Relaxed structures from a DFT study of AlCl3 adsorbed on Al/Sc-terminated Al3Sc(111) precovered with 2.5 acac per nm²

They can include metastable forms and reference structures, such as a clean host or a free molecule. Learned potentials proposed many of the starting structures, and made any amorphous part.

A slab (Al85C25Cl3H35O10Sc28), relaxed in rev-vdW-DF2 with the first 56 atoms held:
186
Lattice="15.3199 0 0 -7.66 13.2674 0 0 0 30" pbc="T T F"
Sc 0 0 6
Al 7.66 0 6
Al 2.736 0.948 6
Al 10.396 0.948 6
Sc 5.471 1.895 6
Al 13.131 1.895 6
Al 0.547 2.843 6
Al 8.207 2.843 6
Al 3.283 3.791 6
Sc 10.943 3.791 6
Al -1.641 4.738 6
Al 6.019 4.738 6
Sc 1.094 5.686 6
Al 8.754 5.686 6
Al -3.83 6.634 6
Al 3.83 6.634 6
Al -1.094 7.581 6
Sc 6.566 7.581 6
Al 1.641 8.529 6
Al 9.301 8.529 6
Sc -3.283 9.477 6
Al 4.377 9.477 6
Al -0.547 10.424 6
Al 7.113 10.424 6
Al -5.471 11.372 6
Sc 2.189 11.372 6
Al -2.736 12.32 6
Al 4.924 12.32 6
Al 6.019 0.316 8.364
Al 13.678 0.316 8.364
Al 1.094 1.264 8.364
Sc 8.754 1.264 8.364
Al 3.83 2.211 8.364
Al 11.49 2.211 8.364
Sc -1.094 3.159 8.364
Al 6.566 3.159 8.364
Al 1.641 4.107 8.364
Al 9.301 4.107 8.364
Sc 4.377 5.054 8.364
Al 12.037 5.054 8.364
Al -0.547 6.002 8.364
Al 7.113 6.002 8.364
Al 2.189 6.95 8.364
Sc 9.848 6.95 8.364
Al -2.736 7.897 8.364
Al 4.924 7.897 8.364
Sc 0 8.845 8.364
Al 7.66 8.845 8.364
Al -4.924 9.793 8.364
Al 2.736 9.793 8.364
Al -2.189 10.74 8.364
Sc 5.471 10.74 8.364
Al 0.547 11.688 8.364
Al 8.207 11.688 8.364
Sc -4.377 12.636 8.364
Al 3.283 12.636 8.364
Sc 8.766 10.086 10.63
Al 4.394 0.652 10.717
Al 7.101 1.598 10.718
Al 12.587 3.48 10.75
Al -0.012 4.425 10.733
Sc 7.661 4.42 10.657
Al 2.72 5.358 10.71
Sc 3.323 8.194 10.735
Al -3.808 11.041 10.733
Al 3.833 11.063 10.701
Al 1.663 12.959 10.737
Sc 12.073 0.66 10.769
Al -0.51 1.58 10.789
Al 9.828 2.494 10.778
Al 4.903 3.53 10.764
Al 10.375 5.362 10.779
Al 5.483 6.32 10.839
Sc -2.184 6.366 10.81
Al 8.198 7.246 10.812
Al 0.558 7.282 10.758
Al -4.381 8.194 10.776
Al 6.041 9.136 10.76
Al -1.624 9.167 10.811
Al 1.116 10.1 10.756
Sc -1.031 12.023 10.753
Al 6.554 11.975 10.834
Al -6.015 12.941 10.818
Sc 2.226 2.519 10.871
Al -2.767 12.285 12.923
Al -1.724 4.674 12.958
Al 1.71 8.536 13.04
Al 9.331 8.509 13.04
Al 7.149 10.337 13.027
Al -5.487 11.298 13.038
Al 10.339 0.9 13.078
Sc 5.377 1.905 13.094
Al 0.462 2.949 13.071
Al 8.074 2.87 13.078
Al 6.027 4.715 13.062
Sc 1.046 5.731 13.127
Al 4.407 9.658 13.055
Sc 2.165 11.378 13.128
Al 4.876 12.295 13.115
Sc 10.862 3.691 13.16
Al 8.736 5.642 13.184
Al 3.753 6.558 13.199
Sc -3.3 9.445 13.161
Al -0.51 10.427 13.192
Al 7.711 0.209 13.28
Al 13.248 2.009 13.259
Sc 7.662 13.233 13.315
Al 2.792 0.691 13.408
Al 11.332 6.522 13.409
Al -0.96 7.722 13.357
Al 3.264 3.931 13.464
Sc 6.536 7.572 13.464
O -2.16 11.025 14.278
O 10.728 2.031 14.482
O 0.581 11.042 14.535
O 4.022 1.421 14.6
O -0.205 6.493 14.646
O -2.244 8.276 14.572
O 6.017 12.772 14.59
O 1.427 0.729 14.748
O 4.726 7.288 14.703
C 12.114 1.981 15.05
C 0.262 12.372 15.098
C 3.645 2.72 15.194
C -3.082 7.235 15.194
H 11.994 4.155 15.355
O 7.292 7.888 15.376
C -2.116 11.658 15.539
H 2.386 12.72 15.492
H 5.733 3.279 15.58
H -4.691 8.647 15.645
C -0.908 6.025 15.737
H -4.244 11.847 15.745
C 1.45 1.593 15.821
C 5.315 12.958 15.757
C 12.234 0.794 15.95
C 12.193 3.224 15.921
C -1.001 12.333 15.868
C 2.408 2.534 15.986
C -2.21 6.314 15.953
C 4.486 7.409 16.003
H 2.374 7.796 15.995
C 1.412 12.762 16.01
C 4.776 3.157 16.118
H 0.359 4.331 16.078
H 2.814 6.09 16.123
C -4.073 7.885 16.151
H 5.053 10.89 16.246
H -0.644 1.506 16.296
H 13.198 3.344 16.35
H 8.956 0.531 16.365
C -3.362 11.572 16.35
C 3.099 7.103 16.458
H 10.555 7.119 16.539
H 4.545 4.13 16.583
C -0.084 5.172 16.643
C 6.824 8.049 16.556
H 11.45 3.17 16.74
H -3.525 10.552 16.731
C 5.436 11.815 16.711
C 0.334 1.379 16.785
H -2.659 5.853 16.837
H -1.022 12.896 16.806
H 11.679 0.853 16.896
H 4.922 2.409 16.921
H 2.299 3.187 16.856
C 5.47 7.813 16.889
H 1.463 12.083 16.882
H -3.552 8.353 17.007
H 6.497 11.632 16.952
H 0.749 5.755 17.069
H 0.366 0.348 17.176
H 8.356 9.371 17.246
H -3.295 12.257 17.207
H -0.684 4.774 17.472
H 0.4 2.075 17.632
H 3.014 7.166 17.551
C 7.796 8.494 17.612
H 4.88 12.009 17.638
H 8.536 7.698 17.794
H 5.176 7.932 17.932
H 7.301 8.741 18.559
Cl 6.029 5.094 19.405
Al 5.956 3.884 21.1
Cl 7.364 2.378 21.365
Cl 4.477 4.197 22.53

A slab (Al85C25Cl3H35O10Sc28), relaxed in rev-vdW-DF2 with the first 56 atoms held:
186
Lattice="15.3199 0 0 -7.66 13.2674 0 0 0 30" pbc="T T F"
Sc 0 0 6
Al 7.66 0 6
Al 2.736 0.948 6
Al 10.396 0.948 6
Sc 5.471 1.895 6
Al 13.131 1.895 6
Al 0.547 2.843 6
Al 8.207 2.843 6
Al 3.283 3.791 6
Sc 10.943 3.791 6
Al -1.641 4.738 6
Al 6.019 4.738 6
Sc 1.094 5.686 6
Al 8.754 5.686 6
Al -3.83 6.634 6
Al 3.83 6.634 6
Al -1.094 7.581 6
Sc 6.566 7.581 6
Al 1.641 8.529 6
Al 9.301 8.529 6
Sc -3.283 9.477 6
Al 4.377 9.477 6
Al -0.547 10.424 6
Al 7.113 10.424 6
Al -5.471 11.372 6
Sc 2.189 11.372 6
Al -2.736 12.32 6
Al 4.924 12.32 6
Al 6.019 0.316 8.364
Al 13.678 0.316 8.364
Al 1.094 1.264 8.364
Sc 8.754 1.264 8.364
Al 3.83 2.211 8.364
Al 11.49 2.211 8.364
Sc -1.094 3.159 8.364
Al 6.566 3.159 8.364
Al 1.641 4.107 8.364
Al 9.301 4.107 8.364
Sc 4.377 5.054 8.364
Al 12.037 5.054 8.364
Al -0.547 6.002 8.364
Al 7.113 6.002 8.364
Al 2.189 6.95 8.364
Sc 9.848 6.95 8.364
Al -2.736 7.897 8.364
Al 4.924 7.897 8.364
Sc 0 8.845 8.364
Al 7.66 8.845 8.364
Al -4.924 9.793 8.364
Al 2.736 9.793 8.364
Al -2.189 10.74 8.364
Sc 5.471 10.74 8.364
Al 0.547 11.688 8.364
Al 8.207 11.688 8.364
Sc -4.377 12.636 8.364
Al 3.283 12.636 8.364
Sc 8.767 10.086 10.632
Al 4.393 0.651 10.717
Al 7.1 1.598 10.717
Al 12.588 3.481 10.748
Al -0.012 4.425 10.73
Sc 7.662 4.42 10.657
Al 2.719 5.357 10.707
Sc 3.323 8.195 10.734
Al -3.808 11.042 10.735
Al 3.832 11.065 10.699
Al 1.659 12.96 10.737
Sc 12.07 0.662 10.767
Al -0.511 1.579 10.789
Al 9.827 2.496 10.778
Al 4.902 3.53 10.766
Al 10.377 5.36 10.78
Al 5.484 6.319 10.836
Sc -2.182 6.368 10.809
Al 8.2 7.246 10.81
Al 0.558 7.282 10.756
Al -4.38 8.194 10.776
Al 6.041 9.138 10.76
Al -1.625 9.167 10.81
Al 1.117 10.1 10.754
Sc -1.03 12.022 10.752
Al 6.555 11.977 10.832
Al -6.013 12.939 10.822
Sc 2.225 2.517 10.87
Al -2.763 12.287 12.925
Al -1.72 4.676 12.954
Al 1.712 8.534 13.036
Al 9.335 8.506 13.043
Al 7.146 10.344 13.024
Al -5.486 11.296 13.048
Al 10.335 0.901 13.072
Sc 5.374 1.905 13.094
Al 8.073 2.867 13.077
Al 0.462 2.953 13.069
Al 6.031 4.715 13.062
Sc 1.048 5.731 13.122
Al 4.409 9.662 13.051
Sc 2.166 11.379 13.127
Al 4.878 12.298 13.112
Sc 10.865 3.687 13.165
Al 8.74 5.643 13.188
Al 3.757 6.558 13.195
Sc -3.3 9.444 13.16
Al -0.507 10.418 13.185
Al 7.705 0.204 13.277
Al 13.245 2.011 13.252
Sc 7.662 13.237 13.314
Al 2.792 0.687 13.41
Al 3.265 3.933 13.45
Al 11.337 6.519 13.407
Al -0.96 7.72 13.36
Sc 6.539 7.574 13.454
O -2.15 11.024 14.273
O 10.71 2.024 14.486
O 0.59 11.024 14.529
O 4.023 1.421 14.602
O -0.195 6.503 14.647
O -2.251 8.273 14.575
O 6.013 12.789 14.588
O 1.425 0.737 14.749
O 4.728 7.3 14.693
C 12.1 1.993 15.043
C 0.275 12.357 15.091
C 3.646 2.728 15.182
C -3.081 7.224 15.196
H 11.958 4.17 15.338
O 7.292 7.908 15.365
C -2.097 11.641 15.542
H 2.404 12.691 15.466
H 5.738 3.262 15.573
C -0.899 6.024 15.734
H -4.719 8.603 15.654
C 1.445 1.613 15.812
H -4.214 11.908 15.789
C 5.315 12.976 15.757
C 12.234 0.813 15.95
C 12.172 3.242 15.905
C -0.981 12.312 15.872
C 2.406 2.553 15.971
C -2.201 6.308 15.952
C 4.482 7.447 15.989
H 2.374 7.863 15.954
C 1.435 12.745 15.992
C 4.775 3.175 16.106
H 0.383 4.341 16.058
H 2.788 6.155 16.135
C -4.078 7.858 16.156
H 5.064 10.907 16.245
H 8.992 0.517 16.34
H -0.651 1.563 16.283
H 13.179 3.377 16.323
C 3.087 7.173 16.44
C -3.34 11.539 16.355
H 4.556 4.171 16.528
C 6.822 8.082 16.542
C -0.073 5.166 16.634
H 10.573 7.077 16.553
H -3.547 10.496 16.637
H 11.437 3.185 16.731
C 5.44 11.834 16.713
C 0.324 1.417 16.774
H 2.296 3.214 16.835
H -2.647 5.842 16.834
H -0.994 12.862 16.818
H 11.681 0.872 16.897
H 4.9 2.457 16.938
C 5.466 7.856 16.875
H 1.489 12.069 16.868
H -3.561 8.339 17.007
H 6.501 11.657 16.959
H 0.747 5.749 17.084
H 0.335 0.384 17.163
H 8.325 9.438 17.222
H -3.239 12.138 17.27
H -0.678 4.747 17.449
H 2.992 7.277 17.528
H 0.401 2.11 17.622
C 7.79 8.548 17.592
H 4.879 12.023 17.638
H 8.552 7.772 17.766
H 5.168 7.997 17.913
H 7.296 8.785 18.543
Cl 1.016 7.041 19.965
Cl 4.448 7.707 20.813
Al 2.773 6.472 20.921
Cl 2.868 4.67 21.95

A slab (Al84C25H35O10Sc28), relaxed in rev-vdW-DF2 with the first 56 atoms held:
182
Lattice="15.3199 0 0 -7.66 13.2674 0 0 0 27.5" pbc="T T F"
Sc 0 0 6
Al 7.66 0 6
Al 2.736 0.948 6
Al 10.396 0.948 6
Sc 5.471 1.895 6
Al 13.131 1.895 6
Al 0.547 2.843 6
Al 8.207 2.843 6
Al 3.283 3.791 6
Sc 10.943 3.791 6
Al -1.641 4.738 6
Al 6.019 4.738 6
Sc 1.094 5.686 6
Al 8.754 5.686 6
Al -3.83 6.634 6
Al 3.83 6.634 6
Al -1.094 7.581 6
Sc 6.566 7.581 6
Al 1.641 8.529 6
Al 9.301 8.529 6
Sc -3.283 9.477 6
Al 4.377 9.477 6
Al -0.547 10.424 6
Al 7.113 10.424 6
Al -5.471 11.372 6
Sc 2.189 11.372 6
Al -2.736 12.32 6
Al 4.924 12.32 6
Al 6.019 0.316 8.364
Al 13.678 0.316 8.364
Al 1.094 1.264 8.364
Sc 8.754 1.264 8.364
Al 3.83 2.211 8.364
Al 11.49 2.211 8.364
Sc -1.094 3.159 8.364
Al 6.566 3.159 8.364
Al 1.641 4.107 8.364
Al 9.301 4.107 8.364
Sc 4.377 5.054 8.364
Al 12.037 5.054 8.364
Al -0.547 6.002 8.364
Al 7.113 6.002 8.364
Al 2.189 6.95 8.364
Sc 9.848 6.95 8.364
Al -2.736 7.897 8.364
Al 4.924 7.897 8.364
Sc 0 8.845 8.364
Al 7.66 8.845 8.364
Al -4.924 9.793 8.364
Al 2.736 9.793 8.364
Al -2.189 10.74 8.364
Sc 5.471 10.74 8.364
Al 0.547 11.688 8.364
Al 8.207 11.688 8.364
Sc -4.377 12.636 8.364
Al 3.283 12.636 8.364
Al 4.348 0.634 10.739
Al -0.498 1.566 10.729
Sc 2.206 2.55 10.693
Al 4.931 3.5 10.716
Al 12.582 3.492 10.708
Al 2.726 5.368 10.707
Sc -2.165 6.312 10.68
Al -4.359 8.161 10.725
Al -1.656 9.148 10.692
Al 1.059 10.087 10.745
Sc 8.796 10.076 10.738
Al 3.813 11.059 10.721
Al 1.623 12.924 10.731
Sc 12.056 0.621 10.771
Al 7.122 1.583 10.774
Al 9.851 2.504 10.826
Al -0.036 4.375 10.781
Sc 7.687 4.446 10.81
Al 10.438 5.348 10.757
Al 5.473 6.308 10.836
Al 0.527 7.321 10.777
Sc 3.295 8.241 10.751
Al 6.031 9.165 10.811
Al -3.855 11.093 10.754
Al 6.595 12.043 10.785
Al -6.04 12.986 10.752
Al 8.192 7.278 10.852
Sc -1.135 12.027 10.868
Al 13.31 2.087 12.911
Al 2.769 0.962 13.038
Sc 1.082 5.678 13.046
Al 3.655 6.516 12.977
Al -0.606 10.227 13.007
Al 7.05 10.551 12.953
Al -5.652 11.488 13.046
Al 10.418 0.89 13.084
Sc 5.472 1.902 13.066
Al -3.776 6.589 13.085
Sc -3.316 9.406 13.051
Sc 2.108 11.339 13.114
Al 0.594 2.918 13.202
Al 8.265 2.937 13.245
Sc 11.015 3.738 13.22
Al 3.287 3.802 13.237
Al 5.965 4.645 13.177
Al -1.589 4.768 13.243
Al 8.889 5.742 13.162
Al -1.068 7.529 13.216
Al 9.433 8.488 13.239
Al 4.817 12.268 13.237
Al 7.792 0.124 13.3
Sc 6.461 7.613 13.308
Al 1.609 8.504 13.251
Al 4.326 9.593 13.28
Sc 15.244 0.086 13.508
Al -2.862 12.246 13.542
O -4.264 11.088 14.244
O 6.519 0.765 14.489
O 10.787 2.007 14.506
O 6.092 5.93 14.608
O 8.119 8.536 14.605
O 0.781 12.082 14.621
O 5.058 8.509 14.726
O 5.795 12.992 14.751
C -4.583 9.731 14.93
C 9.659 2.822 14.991
O 8.706 5.628 14.997
H -2.388 9.335 15.098
C -1.997 13.068 15.225
O 0.72 0.248 15.412
H 4.123 1.309 15.608
C 10.306 4.011 15.64
H 8.626 1.028 15.733
C 9.731 5.247 15.747
C 8.383 9.312 15.683
C -3.327 9.397 15.709
C 0.074 11.681 15.734
C 9.589 9.912 15.827
H 5.693 3.679 15.925
C 5.634 5.816 15.856
C 4.554 8.075 15.885
H 3.119 9.634 15.934
H 3.72 11.964 15.971
C -1.171 12.128 16.005
C 8.91 2.033 16.068
H 1.034 9.801 16.051
C 5.574 13.023 16.056
H 11.227 0.437 16.218
C 4.749 0.584 16.156
H -3.431 8.432 16.218
H 6.455 10.05 16.203
H 11.142 3.773 16.311
H 10.226 7.252 16.305
H 7.994 2.556 16.373
C 4.882 6.834 16.433
H -3.121 10.187 16.453
C 4.165 12.823 16.501
C 0.285 0.248 16.618
C 5.939 4.545 16.567
C 3.733 9.058 16.64
C 0.793 10.719 16.616
C 7.282 9.492 16.67
H -5.572 10.526 16.723
H -3.596 13.159 16.668
H 7.021 4.485 16.775
C 10.18 6.254 16.76
H 5.337 1.126 16.922
H -1.624 11.747 16.924
C 14.257 0.013 16.959
H 9.564 1.932 16.956
H 6.889 8.518 16.997
H 1.74 11.147 16.983
H 11.147 5.989 17.209
H 4.383 9.781 17.169
H 1.864 1.425 17.45
H 4.487 6.637 17.431
H 3.08 8.573 17.378
H 5.383 4.465 17.51
H 7.636 10.059 17.541
H 0.175 10.446 17.481
H 9.422 6.311 17.562
H 4.1 12.669 17.586
C 1.298 0.514 17.696
H -5.635 12.954 17.731
H 13.987 0.04 18.015
H 0.836 0.623 18.686
